Calculated properties

## Ir(111)-(2×2) with 0.25 ML of O in fcc sites, S atom (bonded to H and C, and to Ir of the surface; donating an H bond to O) of intact adsorbed BuSH, θ = 0.98 nm⁻²
PBEsol ΔSCF on r2SCAN+rVV10 geometries results
remark: not checked against measurements
core-level S 2p3/2 binding-energy shift (relative to S bonded to H and C in gaseous BuSH, after adding the adsorbate-free surface's work function): 0.01 eV

## clean NiAl(110), S atom (bonded to 2 Ni and 2 Al of the surface) of adsorbed atomic S, θ = 1.08 nm⁻²
r2SCAN ΔSCF on r2SCAN+rVV10 geometries results
remark: not checked against measurements
work-function-corrected S 2p3/2 binding energy shift vs. S with 2 bonded H neighbours in H2S vapour (Φ of the adsorbate-free surface added): -3.94 eV
initial-state S 2p3/2 binding energy shift (vs. S bound to 2 H in gaseous H2S, work function of the adsorbate-free surface added): 0.50 eV
core-hole screening part of ΔEB(S 2p3/2) relative to S coordinated by 2 H in H2S(g), with the adsorbate-free work function Φ added: -4.44 eV

## H/Ru(0001) (1 ML, fcc hollow), S atom (in CHOS; bonded to C, and to 3 Ru of the surface) of reacted COS (turned into CHOS (with H from the slab, on Ru)), θ = 0.99 nm⁻²
r2SCAN ΔSCF on r2SCAN+rVV10 geometries results
remark: not checked against measurements; other products may be lower
S 2p3/2 CLS vs. C-bonded S in gas-phase COS (WF of the adsorbate-free surface added): -3.48 eV
initial-state part of BE(S 2p3/2) + Φ(adsorbate-free surface) − BE(2p3/2 of C-bonded S in COS gas): 0.61 eV
final-state component ΔE_final of the S 2p3/2 shift from S bonded to C in COS gas, after addition of the work function of the surface without adsorbate: -4.09 eV

## pristine monoclinic HfO2(001), S atom (in C2H5S; bonded to C, and to 2 Hf of the surface) of reacted EtSH (split into C2H5S (on Hf) and H (on O)), θ = 0.95 nm⁻²
r2SCAN ΔSCF on r2SCAN+rVV10 geometries results
remark: not checked against measurements; the surface is metastable, as it has a lower form; other products may be lower
binding-energy shift ΔEb of the S 2p3/2 photoelectron peak from that of S bound to H and C in gas-phase EtSH: -1.87 eV
initial-state part of the S 2p3/2 shift (relative to S bonded to H and C in gaseous EtSH): 0.27 eV
final-state (screening) part of the S 2p3/2 shift (relative to S bonded to H and C in gaseous EtSH): -2.14 eV

## pristine NiSi(010) in the Pnma setting with b as the smallest lattice parameter, S atom (bonded to H and C, and to Ni of the surface) of intact adsorbed EtSH, θ = 0.89 nm⁻²
PBEsol ΔSCF on r2SCAN+rVV10 geometries results
remark: not checked against measurements; the thin slab distorts; the surface is metastable, as it has a lower form; at best metastable, as a reacted form is lower
core-level S 2p3/2 binding-energy shift (relative to S bonded to H and C in gaseous EtSH, after adding the adsorbate-free surface's work function): -0.78 eV

## bare Rh(111), S atom (bonded to H and C, and to 2 Rh of the surface) of intact adsorbed BuSH, coverage 1.01 per nm²
PBEsol ΔSCF on r2SCAN+rVV10 geometries results
remark: not checked against measurements; at best metastable, as a reacted form is lower
core-level S 2p3/2 binding-energy shift (relative to S bonded to H and C in gaseous BuSH, after adding the adsorbate-free surface's work function): 0.16 eV

## bare Cu(111), S atom (bonded to H and C, and to Cu of the surface) of intact adsorbed MeSH, coverage 1.14 per nm²
r2SCAN ΔSCF on r2SCAN+rVV10 geometries results
remark: not checked against measurements
core-level S 2p3/2 binding-energy shift (relative to S bonded to H and C in gaseous MeSH, after adding the adsorbate-free surface's work function): -0.83 eV
initial-state part of the S 2p3/2 shift (relative to S bonded to H and C in gaseous MeSH, after adding the adsorbate-free surface's work function): 2.22 eV
final-state (screening) part of the S 2p3/2 shift (relative to S bonded to H and C in gaseous MeSH, after adding the adsorbate-free surface's work function): -3.05 eV

## amorphous SiO2 with 4.1 Si-CH3 groups/nm², S atom (in a molecule with no bond to the surface; bonded to H and C) of intact adsorbed PhSH, θ = 0.69 nm⁻²
r2SCAN ΔSCF on r2SCAN+rVV10 geometries results
remark: not checked against measurements; one small patch, and a learned potential made the glass
core-level S 2p3/2 binding-energy shift (relative to S bonded to H and C in gaseous PhSH): -1.09 eV
initial-state part of the S 2p3/2 shift (relative to S bonded to H and C in gaseous PhSH): -0.28 eV
final-state (screening) part of the S 2p3/2 shift (relative to S bonded to H and C in gaseous PhSH): -0.81 eV

## Mo(110) surface with a 1/2 ML (2×1) oxygen overlayer in threefold sites, S atom (bonded to 3 O and C) of intact adsorbed MeSO3H, θ = 0.89 nm⁻²
r2SCAN ΔSCF on r2SCAN+rVV10 geometries results
remark: not checked against measurements; at best metastable, as a reacted form is lower
core-level S 2p3/2 binding-energy shift (relative to S bonded to 3 O and C in gaseous MeSO3H, after adding the adsorbate-free surface's work function): -1.13 eV
initial-state part of the S 2p3/2 shift (relative to S bonded to 3 O and C in gaseous MeSO3H, after adding the adsorbate-free surface's work function): 0.98 eV
final-state (screening) part of the S 2p3/2 shift (relative to S bonded to 3 O and C in gaseous MeSO3H, after adding the adsorbate-free surface's work function): -2.11 eV

## p(2×2) asymmetric-dimer reconstruction of clean Si(100), S atom (bonded to O and 2 Cl) of intact adsorbed SOCl2, θ = 0.85 nm⁻²
HSE06 ΔSCF on r2SCAN+rVV10 geometries results
remark: not checked against measurements; at best metastable, as a reacted form is lower; a bond of the surface opens; less sure, as electrons probably drifted into a level that the hole pulls down
shift in sulfur 2p3/2 binding energy from that of sulfur bonded to O and 2 Cl in SOCl2 vapour: -6.04 eV